Relaxed structures from a DFT study of COOH adsorbed on Hf/N-terminated HfN(100)

They can include metastable forms and reference structures, such as a clean host or a free molecule. Learned potentials proposed many of the starting structures, and made any amorphous part.

A slab (CHHf40N40O2), relaxed in rev-vdW-DF2 with the first 40 atoms held:
84
Lattice="10.1277 0 0 0 10.1277 0 0 0 25" pbc="T T F"
N 0.01 0 6
Hf 5.074 0 6
N 3.048 1.013 6
Hf 8.112 1.013 6
Hf 1.023 2.026 6
N 6.087 2.026 6
Hf 4.061 3.038 6
N 9.125 3.038 6
N 2.035 4.051 6
Hf 7.099 4.051 6
Hf 0.01 5.064 6
N 5.074 5.064 6
Hf 3.048 6.077 6
N 8.112 6.077 6
N 1.023 7.089 6
Hf 6.087 7.089 6
N 4.061 8.102 6
Hf 9.125 8.102 6
Hf 2.035 9.115 6
N 7.099 9.115 6
Hf 0.01 0 8.265
N 5.074 0 8.265
Hf 3.048 1.013 8.265
N 8.112 1.013 8.265
N 1.023 2.026 8.265
Hf 6.087 2.026 8.265
N 4.061 3.038 8.265
Hf 9.125 3.038 8.265
Hf 2.035 4.051 8.265
N 7.099 4.051 8.265
N 0.01 5.064 8.265
Hf 5.074 5.064 8.265
N 3.048 6.077 8.265
Hf 8.112 6.077 8.265
Hf 1.023 7.089 8.265
N 6.087 7.089 8.265
Hf 4.061 8.102 8.265
N 9.125 8.102 8.265
N 2.035 9.115 8.265
Hf 7.099 9.115 8.265
Hf 8.105 0.999 10.535
Hf 1.017 2.025 10.528
Hf 4.057 3.04 10.525
Hf 7.105 4.051 10.524
Hf 0.018 5.063 10.527
Hf 3.056 6.094 10.537
Hf 6.075 7.11 10.523
Hf 9.113 8.112 10.534
Hf 2.05 9.103 10.536
Hf 5.076 10.103 10.522
N 3.054 1.008 10.563
N 6.081 2.019 10.556
N 9.123 3.035 10.551
N 2.038 4.054 10.552
N 5.079 5.071 10.562
N 8.108 6.081 10.557
N 1.02 7.092 10.562
N 4.064 8.104 10.565
N 7.097 9.113 10.585
N 0.013 10.124 10.561
Hf 0.01 0 12.715
N 5.07 0.044 12.741
Hf 3.042 1.02 12.71
Hf 6.09 2.035 12.703
Hf 9.127 3.037 12.708
Hf 2.036 4.052 12.708
Hf 5.071 5.056 12.709
Hf 8.119 6.069 12.703
Hf 1.026 7.088 12.717
N 6.11 7.052 12.742
N 7.102 4.055 12.85
N 8.108 1.013 12.858
N 1.021 2.024 12.854
N 4.062 3.037 12.851
N 0.015 5.064 12.852
N 3.05 6.072 12.858
Hf 4.071 8.105 12.857
N 9.125 8.098 12.856
N 2.03 9.12 12.856
Hf 7.088 9.111 12.85
O 6.321 8.856 14.937
C 5.109 8.45 14.977
O 4.616 8.281 16.223
H 5.33 8.518 16.863

A slab (CHHf40N40O2), relaxed in rev-vdW-DF2 with the first 40 atoms held:
84
Lattice="10.1277 0 0 0 10.1277 0 0 0 25" pbc="T T F"
N 0.01 0 6
Hf 5.074 0 6
N 3.048 1.013 6
Hf 8.112 1.013 6
Hf 1.023 2.026 6
N 6.087 2.026 6
Hf 4.061 3.038 6
N 9.125 3.038 6
N 2.035 4.051 6
Hf 7.099 4.051 6
Hf 0.01 5.064 6
N 5.074 5.064 6
Hf 3.048 6.077 6
N 8.112 6.077 6
N 1.023 7.089 6
Hf 6.087 7.089 6
N 4.061 8.102 6
Hf 9.125 8.102 6
Hf 2.035 9.115 6
N 7.099 9.115 6
Hf 0.01 0 8.265
N 5.074 0 8.265
Hf 3.048 1.013 8.265
N 8.112 1.013 8.265
N 1.023 2.026 8.265
Hf 6.087 2.026 8.265
N 4.061 3.038 8.265
Hf 9.125 3.038 8.265
Hf 2.035 4.051 8.265
N 7.099 4.051 8.265
N 0.01 5.064 8.265
Hf 5.074 5.064 8.265
N 3.048 6.077 8.265
Hf 8.112 6.077 8.265
Hf 1.023 7.089 8.265
N 6.087 7.089 8.265
Hf 4.061 8.102 8.265
N 9.125 8.102 8.265
N 2.035 9.115 8.265
Hf 7.099 9.115 8.265
Hf 8.112 1.021 10.527
Hf 1.023 2.02 10.528
Hf 4.073 3.054 10.538
Hf 7.082 4.059 10.539
Hf 0.008 5.06 10.525
Hf 3.073 6.079 10.521
Hf 6.065 7.078 10.522
Hf 9.124 8.107 10.524
Hf 2.049 9.108 10.534
Hf 5.064 10.116 10.533
N 3.051 1.016 10.562
N 6.084 2.023 10.564
N 9.121 3.041 10.552
N 2.04 4.057 10.563
N 5.072 5.068 10.562
N 8.105 6.082 10.562
N 1.029 7.084 10.556
N 4.062 8.1 10.588
N 7.094 9.111 10.558
N 0.013 10.126 10.551
Hf 0.01 0.003 12.707
Hf 3.047 1.013 12.716
Hf 6.087 2.028 12.72
Hf 9.123 3.04 12.709
Hf 2.027 4.046 12.71
N 3.002 6.072 12.738
Hf 8.119 6.074 12.709
Hf 1.013 7.093 12.702
N 6.125 7.113 12.739
Hf 7.107 9.122 12.704
N 9.121 8.105 12.849
N 5.077 -0.001 12.854
N 8.112 1.017 12.852
N 1.023 2.023 12.854
N 4.053 3.033 12.863
N 7.105 4.054 12.866
N 0.011 5.065 12.85
Hf 5.07 5.075 12.854
Hf 4.064 8.089 12.858
N 2.035 9.111 12.855
O 4.321 7.321 14.922
C 4.724 6.116 14.984
H 5.176 4.777 16.243
O 4.869 5.701 16.275

A slab (CHHf40N40O2), relaxed in rev-vdW-DF2 with the first 40 atoms held:
84
Lattice="10.1277 0 0 0 10.1277 0 0 0 25" pbc="T T F"
N 0.01 0 6
Hf 5.074 0 6
N 3.048 1.013 6
Hf 8.112 1.013 6
Hf 1.023 2.026 6
N 6.087 2.026 6
Hf 4.061 3.038 6
N 9.125 3.038 6
N 2.035 4.051 6
Hf 7.099 4.051 6
Hf 0.01 5.064 6
N 5.074 5.064 6
Hf 3.048 6.077 6
N 8.112 6.077 6
N 1.023 7.089 6
Hf 6.087 7.089 6
N 4.061 8.102 6
Hf 9.125 8.102 6
Hf 2.035 9.115 6
N 7.099 9.115 6
Hf 0.01 0 8.265
N 5.074 0 8.265
Hf 3.048 1.013 8.265
N 8.112 1.013 8.265
N 1.023 2.026 8.265
Hf 6.087 2.026 8.265
N 4.061 3.038 8.265
Hf 9.125 3.038 8.265
Hf 2.035 4.051 8.265
N 7.099 4.051 8.265
N 0.01 5.064 8.265
Hf 5.074 5.064 8.265
N 3.048 6.077 8.265
Hf 8.112 6.077 8.265
Hf 1.023 7.089 8.265
N 6.087 7.089 8.265
Hf 4.061 8.102 8.265
N 9.125 8.102 8.265
N 2.035 9.115 8.265
Hf 7.099 9.115 8.265
Hf 5.077 0.019 10.522
Hf 8.101 1.009 10.532
Hf 1.027 2.015 10.519
Hf 4.059 3.016 10.528
Hf 7.098 4.055 10.514
Hf 0.007 5.059 10.513
Hf 3.052 6.08 10.531
N 8.116 6.075 10.544
N 1.019 7.09 10.547
Hf 6.089 7.106 10.533
Hf 9.115 8.103 10.529
Hf 2.047 9.128 10.528
N 3.05 1.008 10.623
N 6.088 2.027 10.567
N 9.127 3.035 10.554
N 2.035 4.049 10.554
N 5.072 5.059 10.552
N 4.063 8.112 10.554
N 7.092 9.12 10.587
N 0.007 10.124 10.556
Hf 9.147 3.04 12.704
Hf 2.038 4.075 12.708
Hf 5.069 5.073 12.697
Hf 8.109 6.06 12.703
Hf 1.003 7.086 12.7
Hf 4.013 8.011 12.701
N 5.088 10.089 12.74
Hf 10.124 10.116 12.704
N 8.116 1.01 12.825
Hf 6.14 2.116 12.772
N 4.051 3.047 12.792
N 0.005 5.06 12.849
N 6.077 7.084 12.832
N 2.023 9.097 12.811
Hf 7.165 9.062 12.794
Hf 2.955 1.033 12.879
N 1.02 2.026 12.862
N 7.109 4.067 12.861
N 3.032 6.06 12.873
N 9.129 8.091 12.877
C 5.203 0.549 14.125
O 3.976 0.587 14.69
O 6.11 9.572 14.794
H 6.559 10.01 15.541
